Simulation summary

| Compound | Symmetry | Method | Result |
|---|---|---|---|
| orthorhombic VAgRb2S4 | Fddd | r2SCAN+rVV10 | shear modulus 10 GPa; Young's modulus 25 GPa |
| tetragonal TiCoK2O4 | I-4 | r2SCAN+U | volume 15.8 Å³/atom |
| monoclinic Si2O7B2 | Cc | r2SCAN | formation energy -2.75 eV/atom |
| monoclinic NbSeCl3 | P2/c | r2SCAN+D4 | density 3.63 g/cm³; energy above competing phases -7 meV/atom |